Calculated properties

Compound & Space group & Case & Method & Remark & Result \\
\hline
bare Si(100) p(2×2) surface with tilted dimers & - & Si atom (in C6H16NSi; bonded to 2 H and N, and to Si of the surface) of reacted SiH3(NiPr2) (split into C6H16NSi (on Si) and H (on Si)), coverage 0.85 per nm² & HSE06 ΔSCF on r2SCAN+rVV10 geometries & not checked against measurements; other products may be lower & Si 2p3/2 core-electron binding energy shift (ΔCEBE) relative to Si attached to 3 H and N in an isolated SiH3(NiPr2) molecule -0.31 eV \\
α-SnO & P4/nmm & Ru interstitial & HSE & a lower state may be missing; a charge may not be stable; this method missed its lab check & highest stable defect charge state 2 e \\
monoclinic HfO2 & P21/c & Mg on Hf's site next to interstitial H, charge -1, C1 symmetry, local vibrational mode: the 2nd highest of 3, a bend or wag of H across its bond to O & r²SCAN & - & Δω_harm (H→D at the defect) -325.0 cm^-1; harmonic H/D frequency ratio with the defect's H replaced by D 1.383 \\
sinoite (Si2N2O) & - & complex formed by a Si-site vacancy and an O-site vacancy, charge -1, spin 1/2, about C1 symmetry, nucleus: N with 2 Si at 1.63 Å, 2.98 Å from the atom with the most spin & DD-PBE0 on HSE06 geometries & - & ¹⁴N isotropic hyperfine coupling constant 16.5 MHz; nitrogen-14 anisotropic hyperfine parameter (A∥ − a)/2 2.63 MHz; ¹⁴N nuclear quadrupole coupling constant -1.31 MHz; spin density integrated over the atom's Voronoi cell 0.052 electrons \\
Li2CuSn & F-43m & r2SCAN structure & GGA-PBEsol & - & ρ₀ × λ, isotropic constant electron mean free path 11.1 ×10⁻¹⁶ Ω m² \\
gaseous GaMe(OEt) & - & name: ethoxo(methyl)gallium & ωB97M-V//ωB97X-D3(BJ) & - & contribution of gallium 4s atomic orbitals to the molecular orbital that loses an electron on vertical ionization 30 %; contribution of gallium 4p atomic orbitals to the molecular orbital that loses an electron on vertical ionization 28 %; contribution of carbon 2p atomic orbitals to the molecular orbital that loses an electron on vertical ionization 16 %; contribution of oxygen 2p atomic orbitals to the molecular orbital that loses an electron on vertical ionization 12 %; ionized-orbital character not attributable to occupied free-atom shells (vertical ionization) 7 %; RMS radius of the orbital vacated by vertical ionization 1.9 angstrom \\
amorphous indium gallium zinc oxide with an atomic ratio of In:Ga:Zn = 3:2:1 & - & In atom (bonded to 5 O at 2.06 to 2.20 Å), defect-free, quenched sample 1 & HSE06 on r2SCAN geometries & such values missed their lab check, which had only other elements; a learned potential made the glass; the sign means little, as η is near 1 & ¹¹⁵In quadrupole coupling C_Q (eQV_zz/h) 111 MHz \\
gas-phase reaction In(OiPr) → InH + Me2CO & - & - & transition-state theory on PBE0-D3(BJ)//ωB97M-V & not checked against measurements; the saddle lies below the separated products & log10(k∞/s⁻¹) at 200 °C -0.1; log10(k∞/s⁻¹) at 300 °C 2.2; log10(k∞/s⁻¹) at 400 °C 3.8 \\
free pair of neutral gallium and osmium atoms & - & lowest electronic state found, classical scattering by the repulsive part of the potential, by centre-of-mass energy & scalar-relativistic Hartree-Fock & not checked against measurements & momentum-transport cross section for collisions at 100 eV 4.61 Å²; momentum-transport cross section for collisions at 300 eV 2.92 Å²; momentum-transport cross section for collisions at 1000 eV 1.66 Å²; momentum-transport cross section for collisions at 3000 eV 0.937 Å² \\
4H-SiC & P6_3mc & Zr-for-Si substitution, 4H polytype, quasi-cubic (k) Si site, neutral, 1e20 defects/cm³, 300 K, relaxation-time approximation & r2SCAN + T-matrix and Boltzmann transport & this method missed its lab check & phonon frequency at 50% thermal conductivity accumulation 2.6 THz; mean free path below which phonons carry 50% of the heat 1300 nm \\
Bi-substituted InAs (F-43m, 3.12% Bi occupancy on the As site, 5.6×10²⁰ cm⁻³) & - & periodic array of neutral dopants, at the undoped r2SCAN+rVV10 lattice, no spin-orbit coupling & r²SCAN & not checked against measurements & number of delocalized host-band carriers per dopant atom 0.00 \\
gas-phase dissociative ionization e⁻ + SbCl2(OEt) → SbCl(OEt)⁺ + Cl + 2 e⁻ & - & - & ωB97M-V//ωB97X-D3(BJ) & not checked against measurements & reaction threshold energy from thermochemistry at 0 K 11.08 eV \\
substitutional N on the O site in amorphous Ga-Zn-O (Ga:Zn = 1:1) & - & at an O site originally bonded to Ga at 1.79 Å, Zn at 1.90 Å, Zn at 1.95 Å & DD-PBE0 & a learned potential made the glass; not checked against measurements, and a related check on crystals missed; one site in one model; includes a lasting rearrangement of the glass & Ec − ε(+1/-1) 1.72 eV; ε(+1/-1) − Ev 2.39 eV \\
amorphous Si3N4 with 4.3 NH2 and 4.3 NH per nm², carrying the product of N-H* + MoCl5 → N-MoCl4* + HCl & - & reaction MoCl4* + H2 → MoHCl3* + HCl, 1.16 nm² cell & HSE06-D3(BJ)//r2SCAN+rVV10 & not checked against measurements; its edge-sharing tetrahedra may be unusually reactive; one patch of a glass that a learned potential made; the precursor's own reaction is doubtful; the slab has a lower form & Ea from the adsorbed state 0.92 eV; TS energy relative to separated reactants 0.83 eV; reaction energy to the fully separated products, referenced to the separated reactants 0.80 eV; annealed-surface reaction energy, separated reactants to separated products 0.48 eV \\
bare Cu2O(111) & - & top Cu atom (originally bonded to 1 O) carrying 1 tfac (the surface has 1 H on its O atoms; tfac = trifluoroacetylacetonate), 1.24 nm² cell & r2SCAN+rVV10 & - & Bader atomic charge of Cu 0.69 e; combined Bader charge of the ligands -0.79 e; distance the Cu atom is displaced outwards 0.54 angstrom; minimum bond length of the Cu atom to the surface 1.90 angstrom; remaining surface coordination of the Cu atom, ligands excluded 1 \\
gas-phase reaction Ti(vinyl)(OMe)3 → Ti(OMe)3 + vinyl & - & - & a collision-limit estimate on ωB97M-V//PBE0-D3(BJ) & not checked against measurements & log10 of the upper-bound first-order rate constant (s⁻¹) in the high-pressure limit at 200 °C -8.3; log10 of the upper-bound first-order rate constant (s⁻¹) in the high-pressure limit at 300 °C -3.2; log10 of the upper-bound first-order rate constant (s⁻¹) in the high-pressure limit at 400 °C 0.3 \\
bare W(110) & - & tetrakis(dimethylamido)hafnium adsorbed on a full inhibitor layer of butylamine (bound by BuNH2 → C4H10N* + ½ H2; 6.1 per nm²), less one molecule per cell,, 1.48 nm² cell & r2SCAN+rVV10 & not checked against measurements & molecular adsorption energy, E(surface + molecule) − E(surface) − E(molecule) -0.63 eV \\
free pair of neutral hydrogen and boron atoms & - & lowest electronic state found, head-on collision, by centre-of-mass energy & scalar-relativistic MP2 & not checked against measurements & distance of closest approach r0 at E = 1000 eV 0.0550 angstrom \\
amorphous indium gallium zinc oxide with an atomic ratio of In:Ga:Zn = 2:2:1 & - & O atom (bonded to 2 Ga and 2 Zn; to 2 Ga and 1 Zn without the defect; 3.54 Å from the defect) at interstitial H (charge -1; as a hydroxyl; nearest metals In at 2.5 Å, Zn at 2.5 Å, In at 2.9 Å, Zn at 3.0 Å and In at 3.2 Å) & LAK on r2SCAN geometries & such values missed their lab check; a learned potential made the glass; metals trap two of the electrons, and in HSE06 such forms are almost never as stable as charge +1; includes a lasting rearrangement of the glass; the sign means little, as η is near 1 & C_Q (e²qQ/h) of ¹⁷O -1.66 MHz \\
amorphous Al2O3 film surface carrying 7.2 fluorine atoms per nm² & - & reaction Al(HCOO)2* + F* + HCOOH(g) → Al(HCOO)3* + HF(g) at a top Al atom (originally bonded to 2 O and 2 F), 1.11 nm² cell & rev-vdW-DF2//r2SCAN+rVV10 & not checked against measurements; a state may be metastable; one patch of a glass that a learned potential made; the surface is metastable, as it has a lower form & ΔE_uptake of the ligand -0.17 eV \\
BaMg2 & P6_3/mmc & r2SCAN structure & PBEsol + Boltzmann transport with a constant mean free path & the same calculation in r2SCAN missed its lab check; so anisotropic that a polycrystal's value can lie far from the mean & apparent carrier density 1/(e·abs(⟨RH⟩)) at 295 K 0.955 ×10²² cm⁻³; μH/λ at 295 K (mean free path λ in nm) 2.84 cm²/Vs \\
pristine MgO(100) surface & - & ligand transfer O* + CCl4 → O-CCl3* + Cl*, which hands Cl to a top Mg atom (originally bonded to 5 O), 1.41 nm² cell & HSE06-D3(BJ)//r2SCAN+rVV10 & not checked against measurements; a lower path may exist; a structure isn't fully relaxed; its electronic state is in doubt; the ligand ends on another atom; the saddle may be that of another motion; this method's largest rise lies between other states & intrinsic activation energy (relative to the adsorbed reactant) 1.95 eV; TS energy relative to separated reactants 1.26 eV; backward reaction barrier 2.98 eV; maximum energy climb along the reaction path, from any state to a later one 2.06 eV \\
gas-phase dissociative ionization e⁻ + Ni(CO)3(PMe3) → Ni(CO)3 + PMe3⁺ + 2 e⁻ & - & - & r2SCAN-D4//ωB97X-D3(BJ) & not checked against measurements & reaction threshold energy from thermochemistry at 0 K 9.17 eV \\
low-density non-crystalline InGaZnO4 (mass density 5.24 g/cm³) & - & O atom (of a hydroxyl; neighbours In at 2.13 Å (which has 5 O), In at 2.19 Å (6 O); H at 0.987 Å; 0.99 Å from the defect) at interstitial H (charge +1; as a hydroxyl; nearest metals In at 2.6 Å, In at 2.6 Å, In at 2.9 Å, Ga at 3.1 Å and In at 3.1 Å) & LAK on r2SCAN geometries & such values missed their lab check; a learned potential made the glass & C_Q (e²qQ/h) of ¹⁷O 6.39 MHz; quadrupolar asymmetry parameter ηQ 0.69 \\
PtAl2 & Fm-3m & fluorite-type structure, in tension along [100], other stresses relaxed & r²SCAN & past the first instability in r2SCAN & volume change at 40% tensile strain 11.4 %; volume change at 42.5% tensile strain 12.6 %; volume change at 45% tensile strain 13.8 %; volume change at 47.5% tensile strain 15.1 %; volume change at 50% tensile strain 16.3 %; volume change at 52.5% tensile strain 17.6 % \\
SF4 adsorbed on amorphous SiO2 with 4.1 OH per nm² & - & coverage 0.69 per nm², intact & r2SCAN+rVV10 & one small patch, and a learned potential made the glass; the surface is metastable, as it has a lower form & smallest H-acceptor separation among surface-donated O-H···F hydrogen bonds 1.79 angstrom; largest Δd(S-F) on adsorption 0.085 angstrom \\
clean Co(0001) surface & - & reaction Hf(NMe2)4 → C8H23HfN4* + H* (by C-H scission; Hf(NMe2)4 = tetrakis(dimethylamido)hafnium) at a full inhibitor layer of acetic acid (bound by AcOH → C2H3O2* + ½ H2; 6.8 per nm²), less one molecule per cell,, 1.47 nm² cell, gas at 10 Pa & transition-state theory on rev-vdW-DF2//r2SCAN+rVV10 & not checked against measurements; a product has no bond to the surface, and might desorb; an unconfirmed saddle; assumes that the H is carried off; with estimated vibrations & log10 of the site-normalised net rate (s⁻¹) at 150 °C, parallel reactions not considered -16.6; log10 of the site-normalised net rate (s⁻¹) at 250 °C, parallel reactions not considered -14.4; log10 of the site-normalised net rate (s⁻¹) at 350 °C, parallel reactions not considered -13.0 \\
the aqueous cleavage of the Si-N bond of Si(NH2)3-N(CH3)SiH3 (a cluster model of SiCN) by H3PO4 & - & 3 further explicit waters, etchant at 1 mol/L, an alternative to the lowest path found, associative path & ωB97M-V/SMD//B3LYP-D4 & this method missed its lab check; ωB97M-V's Si-N barriers are far below those from measured etch rates & effective activation Gibbs energy at 25 °C (maximum rise above the lowest preceding minimum, reactants included) 27.8 kJ mol⁻¹ \\
4-layer stack of InSe in AbbA BccB CaaC BccB stacking & - & sites lettered from the bottom, anions in capitals & HSE06 on r2SCAN+rVV10 geometries & not checked against measurements & valence band edge Ev relative to the upper vacuum level (at fractional position 0.11 along the line from Γ to K) -5.929 eV; projected weight of the highest-energy valence band state on layer 1 from the bottom 15 %; projected weight of the highest-energy valence band state on layer 2 from the bottom 36 %; projected weight of the highest-energy valence band state on layer 3 from the bottom 35 %; projected weight of the highest-energy valence band state on layer 4 from the bottom 14 %; CBM at Γ vs. vacuum (top surface) -4.425 eV \\
CsCl-type MgPd & - & r2SCAN structure & HSE & the lattice has imaginary phonons at 295 K in one or more functionals & ρ₀ × λ, isotropic constant electron mean free path 8.10 ×10⁻¹⁶ Ω m² \\
amorphous indium gallium zinc oxide with an atomic ratio of In:Ga:Zn = 2:1:2 & - & In atom (bonded to 5 O; to 6 O without the defect; 2.69 Å from the defect) at an O vacancy (charge +2; the missing O was bonded to 1 In and 2 Ga; nearest metals Ga at 2.6 Å, In at 2.7 Å, Ga at 2.8 Å, Zn at 3.3 Å and Ga at 3.3 Å) & r²SCAN & such values missed their lab check, which had only other elements; a learned potential made the glass; the sign means little, as η is near 1 & ¹¹⁵In quadrupole coupling C_Q (eQV_zz/h) 288 MHz; quadrupolar asymmetry parameter ηQ 0.99 \\
reaction 1/4 [CuCl]4(g) + 1/2 H2(g) → Cu(s) + HCl(g) & - & - & r2SCAN+rVV10//rev-vdW-DF2 & this method missed its lab check, putting depositions too far uphill & ZPE-uncorrected reaction energy (electronic energies only) -0.23 eV; Gibbs free energy change at 200 °C for gaseous reactants and products each at 1 bar -0.34 eV; Gibbs free energy change at 300 °C for gaseous reactants and products each at 1 bar -0.36 eV; Gibbs free energy change at 400 °C for gaseous reactants and products each at 1 bar -0.38 eV \\